Simulation summary

GGA-PBE run on GaAl6BP8 (space group P-42m), neutral Al vacancy (site 2 of 3), 32-atom cell, from the pure elements finished: E_f = 4.6 eV
PET-OMat-S+D3(BJ) (machine-learned potential) run on InGa3Te2Se2 (space group P3m1), neutral In on the Te site (next to 3 Ga), 32-atom supercell, elemental reference states finished: E_f = 2.0 eV
GGA-PBEsol run on C14 HfAl2 (space group P63/mmc), neutral Al-on-Hf antisite, 36-atom cell, Hf-rich finished: E_f = 2.6 eV
MACE-MPA-0+D3(BJ) (machine-learned potential) run on CuBiSCl2 (space group Cmcm), neutral S vacancy, 30-atom cell, from the pure elements finished: E_f = 2.9 eV
PET-OMAD-S (machine-learned potential) run on CdZnSSe (space group Cm), neutral Se on the Cd site (site 1 of 3), 36-atom supercell, elemental reference states finished: E_f = 2.8 eV
PET-OMat-S (machine-learned potential) run on rock-salt ScAs (space group Fm-3m), neutral Sc vacancy, 32-atom cell, Sc-rich finished: E_f = 5.0 eV
PBE+D3(BJ) run on ZrTiS4 (space group P-3m1), neutral H at an interstitial site, 24-atom supercell, elemental reference states finished: E_f = 0.1 eV
GGA-PBE run on In3GaAs4 (space group P-43m), neutral missing In atom, 32-atom supercell, elemental reference states finished: E_f = 3.2 eV
r²SCAN run on TiIrO4 (space group Cmmm), neutral O vacancy (next to 1 Ir and 2 Ti), 24-atom cell, from the pure elements finished: E_f = 3.8 eV
r2SCAN+rVV10 run on HfSnS2Se2 (space group P2/m), neutral Se vacancy, under +0.5% of biaxial strain in the (100) plane, 24-atom cell, from the pure elements (remark: doubtful: it includes the strain energy of another functional's geometry) finished: E_f = 1.5 eV
GGA-PBE run on ScInSi2O7 (space group C2), neutral Li at an interstitial site, 33-atom supercell, elemental reference states finished: E_f = 0.0 eV
PBEsol+D3 run on GaSe, neutral missing Ga atom in a sheet, 36-atom host supercell, Se-rich regime (remark: doubtful) finished: E_f = 1.7 eV
PET-OMAD-S (machine-learned potential) run on GeSb2Se2Te2, neutral Sb on the Ge site in a sheet, 28-atom supercell, elemental reference states finished: E_f = 0.1 eV
GGA-PBE run on As4P3Br3, neutral As vacancy (next to 1 As and 4 Br) in a sheet, 30-atom cell, from the pure elements (remark: doubtful) finished: E_f = 1.1 eV
rSCAN run on GaTaC2 (space group R3m), neutral Ga on the Ta site, 28-atom supercell, elemental reference states (remark: doubtful: it includes the strain energy of another functional's geometry) finished: E_f = 3.6 eV
GGA-PBEsol run on GeSi2N4 (space group Imma), neutral Ge-on-Si antisite (4-fold site), 28-atom cell, from the pure elements finished: E_f = 2.0 eV